{"compound": "monoclinic SrPt₂SnAs", "space_group": "P2₁/m, #11", "system": "(010)-oriented surface, t_film = 6.7 Å", "method": "hybrid DFT (HSE06)", "density of states within about 0.2 eV of the Fermi level [states/eV per atom]": 0.389}
{"compound": "tetragonal Ir₄Al", "space_group": "I4/m, #87", "system": "(110)-oriented surface, t_film = 8.5 Å", "method": "r2SCAN+SOC", "density of states within about 0.2 eV of the Fermi level [states/eV per atom]": 0.672}
{"compound": "tetragonal UIr₂Ge₂", "space_group": "P4/nmm, #129", "system": "(100)-oriented surface, t_film = 6.2 Å", "method": "DFT (r2SCAN)", "remark": "not the ground state", "density of states within about 0.2 eV of the Fermi level [states/eV per atom]": 0.721, "spin polarisation near the Fermi level [%]": 47.68, "largest spin moment on one atom [μB]": 2.501}
{"compound": "tetragonal Ru₄Pt₃", "space_group": "I4/mmm, #139", "method": "DFT (LDA)", "density of states within about 0.2 eV of the Fermi level [states/eV per atom]": 0.864}
{"compound": "rhombohedral VTi₃C₃N", "space_group": "R3m, #160", "system": "(11-20)-oriented surface, t_film = 4.5 Å", "method": "DFT-PBEsol", "density of states within about 0.2 eV of the Fermi level [states/eV per atom]": 0.467}
{"compound": "Pt4Ni5", "system": "(100) film, about 8 Å thick ({110} on the underlying cubic axes)", "method": "DFT (r2SCAN)", "density of states within about 0.2 eV of the Fermi level [states/eV per atom]": 0.858, "spin polarisation near the Fermi level [%]": -55.75, "largest spin moment on one atom [μB]": 1.049}
{"compound": "monoclinic ZrGa₂Al₃", "space_group": "C2/c, #15", "system": "(001)-oriented surface, t_film = 11.7 Å", "method": "DFT-PBEsol", "density of states within about 0.2 eV of the Fermi level [states/eV per atom]": 0.350}
{"compound": "orthorhombic V₅Au", "space_group": "Cmmm, #65", "system": "(100)-oriented surface, t_film = 4.4 Å", "method": "HISS", "density of states within about 0.2 eV of the Fermi level [states/eV per atom]": 0.778}
{"compound": "monoclinic Hf₂ZrTaSe₈", "space_group": "Pm, #6", "system": "sheet, thickness of 2 layers", "method": "vdW-DF2", "density of states within about 0.2 eV of the Fermi level [states/eV per atom]": 0.328}
{"compound": "trigonal GdAl₂Si₂", "space_group": "P-3m1, #164", "system": "(11-20)-oriented surface, t_film = 8.3 Å", "method": "EV93", "density of states within about 0.2 eV of the Fermi level [states/eV per atom]": 0.523, "spin polarisation near the Fermi level [%]": 2.75, "largest spin moment on one atom [μB]": 6.853}
{"compound": "monoclinic IrPdSi₂", "space_group": "P2₁/m, #11", "system": "(001)-oriented surface, t_film = 12.1 Å", "method": "HISS", "density of states within about 0.2 eV of the Fermi level [states/eV per atom]": 0.238}
{"compound": "tetragonal Hf₄RhCu", "space_group": "P4/mmm, #123", "method": "DFT (r2SCAN)", "density of states within about 0.2 eV of the Fermi level [states/eV per atom]": 0.564}
{"compound": "Ti4W", "space_group": "P21/m", "system": "(001) surface, 6.9 Å film", "method": "hybrid DFT (HSE06)", "density of states within about 0.2 eV of the Fermi level [states/eV per atom]": 0.912}
{"compound": "tetragonal YNbAsO", "space_group": "P4/nmm, #129", "system": "(100)-oriented surface, t_film = 3.9 Å", "method": "TM", "density of states within about 0.2 eV of the Fermi level [states/eV per atom]": 0.559}
{"compound": "orthorhombic YCo₂In", "space_group": "Pmma, #51", "method": "DFT-PBEsol", "density of states within about 0.2 eV of the Fermi level [states/eV per atom]": 1.323, "spin polarisation near the Fermi level [%]": -54.41, "largest spin moment on one atom [μB]": 1.358}
{"compound": "HfOsAs", "space_group": "P-62m", "system": "(10-10) surface, 16.9 Å film", "method": "hybrid DFT (HSE06)", "density of states within about 0.2 eV of the Fermi level [states/eV per atom]": 0.373}
{"compound": "SnTe3", "space_group": "P4/nmm", "system": "(110) surface, 9.3 Å film", "method": "DFT-PBEsol", "density of states within about 0.2 eV of the Fermi level [states/eV per atom]": 0.353}
{"compound": "La₂SnSe", "system": "(010) film, ~12 Å thick, indexed on the ordered crystal's axes", "method": "MGGAC", "density of states within about 0.2 eV of the Fermi level [states/eV per atom]": 0.442}
{"compound": "trigonal InGeGaTe₃", "space_group": "P3m1, #156", "method": "DFT-PBEsol", "density of states within about 0.2 eV of the Fermi level [states/eV per atom]": 0.433}
{"compound": "tetragonal ZrIn₃", "space_group": "I4/mmm, #139", "method": "DFT (LDA)", "density of states within about 0.2 eV of the Fermi level [states/eV per atom]": 0.363, "mean Fermi velocity [10⁵ m/s]": 6.282}
{"compound": "tetragonal HfFeGe", "space_group": "I4/mmm, #139", "system": "(001)-oriented surface, t_film = 13.1 Å", "method": "optB86b-vdW", "density of states within about 0.2 eV of the Fermi level [states/eV per atom]": 0.734, "spin polarisation near the Fermi level [%]": 6.77, "largest spin moment on one atom [μB]": 1.719}
{"compound": "monoclinic Lu₅Ir₂", "space_group": "C2/c, #15", "system": "(001)-oriented surface, t_film = 10.4 Å", "method": "DFT-PBEsol", "density of states within about 0.2 eV of the Fermi level [states/eV per atom]": 0.894}
{"compound": "tetragonal Hf₄PdCu", "space_group": "P4/mmm, #123", "system": "(110)-oriented surface, t_film = 9.0 Å", "method": "N12", "density of states within about 0.2 eV of the Fermi level [states/eV per atom]": 0.970}
{"compound": "trigonal La₂Pt₃NiIn₂", "space_group": "P3m1, #156", "system": "(11-20)-oriented surface, t_film = 11.4 Å", "method": "BEEF-vdW", "density of states within about 0.2 eV of the Fermi level [states/eV per atom]": 0.517}
{"compound": "hexagonal Y₆RuSb₂", "space_group": "P-62m, #189", "system": "(10-10)-oriented surface, t_film = 7.0 Å", "method": "HSE12s", "density of states within about 0.2 eV of the Fermi level [states/eV per atom]": 0.943}
{"compound": "Hf4AuGaN2", "space_group": "P-6m2", "method": "DFT (r2SCAN)", "density of states within about 0.2 eV of the Fermi level [states/eV per atom]": 0.309}
{"compound": "Pt₂Ag₃", "system": "(110) film, ~9 Å thick ({210} of the parent cubic lattice), outermost Ag replaced by Au", "method": "N12", "density of states within about 0.2 eV of the Fermi level [states/eV per atom]": 0.572}
{"compound": "hexagonal Zr₄AsN₂S", "space_group": "P-6m2, #187", "system": "(11-20)-oriented surface, t_film = 5.1 Å", "method": "r2SCAN+D3(BJ)", "density of states within about 0.2 eV of the Fermi level [states/eV per atom]": 0.317}
{"compound": "tetragonal ThFe₂Si₂", "space_group": "I4/mmm, #139", "method": "DFT (r2SCAN)", "density of states within about 0.2 eV of the Fermi level [states/eV per atom]": 0.602}
{"compound": "NiSnBi", "system": "(11-20) film, thickness: approx. 8 Å, indexing: ordered cell, substitution: Sb for outermost Sn", "method": "DFT-PBEsol", "remark": "doubtful", "density of states within about 0.2 eV of the Fermi level [states/eV per atom]": 0.452}
{"compound": "tetragonal Ta₂W₃", "space_group": "P4/mmm, #123", "system": "(001)-oriented surface, t_film = 8.0 Å", "method": "hybrid DFT (HSE06)", "density of states within about 0.2 eV of the Fermi level [states/eV per atom]": 1.261}
{"compound": "Mn2Co2SiGe", "space_group": "P-6m2", "method": "hybrid DFT (HSE06)", "density of states within about 0.2 eV of the Fermi level [states/eV per atom]": 0.204, "spin polarisation near the Fermi level [%]": 11.06, "largest spin moment on one atom [μB]": 3.697}